## CH$_3$O overlayer on ScSi(010) (mixed Sc/Si termination, c < a < b), 1.16 nm² of surface per periodic cell
rev-vdW-DF2 results
remark: the surface itself rearranges; the program warned about an electronic state; may be far too high, as forms that rebuild the surface were set aside
work function at a coverage of 10.3 per nm²: 3.00 eV
average QTAIM (Bader) charge per adsorbate at 10.3 nm⁻²: -0.67 e
work function at a coverage of 12.0 per nm²: 3.06 eV
average QTAIM (Bader) charge per adsorbate at 12.0 nm⁻²: -0.68 e

## freestanding 1T-ZrSe$_2$ monolayer with one Bi adatom
HSE results
remark: not checked against measurements
binding energy of the free neutral atom to the sheet (positive if bound): 0.47 eV

## freestanding (001)-oriented tetragonal ZrO$_2$ (P42/nmc) thin film with a thickness of 4 cation layers, indices for (a, b, c) = (3.6, 3.6, 5.2) Å, 2 H$_2$O(ads) per 26 Å² on each side
LDA on r2SCAN+rVV10 geometries results
remark: not checked against measurements
parent-crystal ΔE vs. bulk monoclinic (P21/c): 54.7 meV per cation

## amorphous Al$_2$O$_3$ with 7.2×10¹⁴ OH/cm², reaction O-H* + MoO2Cl2 → O-MoO2Cl* + HCl at a full inhibitor layer of bis(dimethylamino)dimethylsilane (bound by SiMe2(NMe2)2 + H* → SiC4H12N* + C2H7N; 1.8 per nm²), less one molecule per cell,, cell footprint 1.11 nm²
r2SCAN+rVV10 results
remark: not checked against measurements; one patch of a glass that a learned potential made; the slab has a lower form
transition-state energy relative to the separated reactants: -0.75 eV
activation energy from the adsorbed state: 0.70 eV
reaction energy with the products still adsorbed, referenced to the separated reactants: -1.28 eV
reaction energy to the fully separated products, referenced to the separated reactants: -0.79 eV